Simulation summary

Crystal	Symmetry	Method	CBM effective mass [mₑ]
Mg4Zn2S3Te3	P3m1	DFT-LDA	0.18
Cu2ZnTiS4	I-4	HSE06 hybrid DFT	0.76